Computed values

We ran r2SCAN meta-GGA on the (210) face of FeB-type LaSi (remark: on (210), with the saddle 0.09 eV below the gas) and found that its r2SCAN activation energy for H2 dissociation from the gas phase is 0 eV.
We ran r2SCAN+rVV10 on Al3YN4 (space group Cm) and found that its modulus of elasticity in shear is 63 GPa and its elastic modulus is 167 GPa.
We ran PET-MAD, on structures that it relaxed and DFT didn't on the (131) face of Co5Fe (space group Cmmm) (remark: on (131), next to Co and Fe) and found that its MLIP energy of adjacent coadsorbed H2O fragments (MLIP-relaxed structures) is -1.75 eV.
We ran r2SCAN meta-GGA on MoNb5 (space group P4/mmm) and found that its net magnetization is 0.0 μB per atom.
We ran HSE06 hybrid DFT on ordered CdSe0.25S0.75 (space group P-43m) and found that its calculated Eg^dir is 1.94 eV.
We ran r2SCAN+rVV10 on Rb2TeCl4 (space group I4/mmm) and found that its net magnetization is 0.0 μB per atom.
We ran r2SCAN meta-GGA on Al3CuSc3Si2 (space group P-62m) and found that its formation energy per atom is -0.7 eV per atom.
When the (112) surface of NiBe3 (space group I4/mmm) is calculated with r2SCAN meta-GGA (remark: on (112), O next to Be, H to Ni), the dissociation barrier of adsorbed H2O (r2SCAN) is 0.60 eV, the r2SCAN activation energy for H2O dissociation from the gas phase is 0.05 eV and the H2O dissociation TS energy (r2SCAN) is 0.048 eV.
When the (01-18) face of YB (space group R-3m) is calculated with r2SCAN meta-GGA, the workfunction is 2.9 eV.
We ran r2SCAN meta-GGA on ReCoSr2O6 (space group I4/m) and found that its formation energy per atom is -2.3 eV per atom.
When ordered Cd0.8Zn0.2Te (space group R3m) is calculated with the study of doping limits (r2SCAN+rVV10, against HSE06's band edges), the E_CBM − E_pin for n-type doping is -0.12 eV, the p-type pinning level E_pin − E_VBM is -0.31 eV and the lesser of the p-type doping limit above EV and the n-type doping limit below EC is -0.31 eV.
We ran r2SCAN meta-GGA on In4IrBa (space group Pmma) and found that its D_calc is 8.51 g/cm³, its decomposition energy ΔEd (compound minus competing phases) is 2 meV atom⁻¹, its cohesive energy of the solid is 3.61 eV per atom and its electronic density of states at the Fermi level N(EF) is 0.29 per eV per atom.
When the (001) face of NiNdO3 (space group Pnma) is calculated with r2SCAN meta-GGA, the workfunction is 5.7 eV.
We ran HSE06, as a correction to r2SCAN+rVV10 on the (100) face of BiBO3 (space group P21/c) and found that its IP_HSE06 is 6.08 eV and its E_vac − EC (HSE06) is 1.61 eV.
We ran DD-RSH-CAM with spin-orbit coupling on Ca2GeO4 (space group Pnma) and found that its calculated difference between the lowest direct and fundamental band gaps (E_dir − Eg) in DD-RSH-CAM is 0.06 eV.
We ran r2SCAN, against HSE06's band edges on interstitial N in Zn2TaN3 (space group Cmc21) and found that its donor ionization energy ΔED from the conduction band edge is 2.04 eV, its acceptor ionization energy ΔEA from the valence band edge is 2.31 eV and its depth of the deepest CTL from the closest band edge is 1.45 eV.
Experimentally, LiTaO3 (R3c) has an electronic permittivity of 4.527 (single crystal, along c, 300 K, polarized infrared reflectivity). We ran r2SCAN meta-GGA on ferroelectric LiTaO3 (space group R3c) and found that its electronic part of the relative permittivity at the r²SCAN level is 4.62.
We ran r2SCAN meta-GGA on the (11-1) face of Sn2AgAs3 (space group Cc) and found that its surface energy σ is 0.5 J m⁻².
We ran DFT (PBEsol) on Zn3La4O9 (space group P21/c) and found that its D_calc is 6.00 g/cm³ and its decomposition energy ΔEd (compound minus competing phases) is 58 meV atom⁻¹.
We ran RPBE on the (010) face of Sc7As2Te2 (space group Imm2) (remark: on the Sc side of (010), next to Sc) and found that its RPBE activation energy for H2O* dissociation is 0.31 eV, its transition-state energy ETS for dissociative adsorption of H2O with the RPBE functional is -0.54 eV and its RPBE energy of H2O fragments coadsorbed on neighboring sites is -3.39 eV.
We ran r2SCAN meta-GGA on Ir3Co (space group P63/mmc) and found that its bulk modulus K is 322 GPa.
We ran r2SCAN+rVV10 on Bi3Sn3Zr10 (space group P-62m) and found that its mean formation energy of a set of vacancies is 1.62 eV.
We ran r2SCAN meta-GGA on the (112) face of PtGd2 (space group Pnma) and found that its workfunction is 3.3 eV.
We ran r2SCAN+rVV10 on AlIn3Sr3 (space group Imm2) and found that its weighted surface energy of the Wulff shape is 0.663 J m⁻², its relative area of the most exposed facet family in the Wulff construction is 34 %, its flatness of the equilibrium crystal habit is 1.3, its elongation of the Wulff shape is 1.2, its particle sphericity from the Wulff construction is 0.89 and its formation energy E_f of 5 nm NPs is -0.306 eV per atom.
When Ca3NCl3 (space group I4132) is calculated with r2SCAN meta-GGA, the D_calc is 2.58 g/cm³, the decomposition energy ΔEd (compound minus competing phases) is 14 meV atom⁻¹ and the cohesive energy of the solid is 4.34 eV per atom.
In the lab, TiBaO3 (P4mm) shows a shear modulus of 37 GPa (298 K) and a Young's modulus of 110 GPa. When rhombohedral TiBaO3 is calculated with r2SCAN meta-GGA, the modulus of elasticity in shear is 52 GPa and the elastic modulus is 137 GPa.
We ran r2SCAN meta-GGA on Nb2RaO6 (space group P21/c) and found that its net magnetization is 0.0 μB per atom.
We ran the study of a defect (r2SCAN, against HSE06's band edges) on Si in an interstitial position (Si_i) in Ta7BiO19 (space group P-6c2) and found that its E_f(defect) at EF = (EV + EC)/2 for the most favorable chemical potentials is 1.10 eV and its energy to form the interstitial from its elemental reservoir at a mid-gap Fermi level is -2.62 eV.
We ran r2SCAN meta-GGA on MnYB (space group P4/nmm) and found that its formation energy per atom is -0.3 eV per atom.
We ran HSE06 hybrid DFT on Zr2Ba3O7 (space group I4/mmm) and found that its calculated VBM–CBM gap is 4.7 eV.
When the (100) face of PdNi4Hf (space group F-43m) is calculated with r2SCAN meta-GGA, the workfunction is 4.8 eV.
We ran r2SCAN meta-GGA on LaMgAl4 (space group F-43m) and found that its r.m.s. velocity on the Fermi surface is 3.21 10⁵ m/s, its Drude plasma frequency for E ∥ a is 3.88 eV, its plasma energy along the b direction is 3.88 eV and its Drude plasma frequency for E ∥ c is 3.88 eV.